formula, space group, method, formation energy [eV per atom]
Ni3InIO8, "R-3m, rhombohedral", r²SCAN+U, -0.9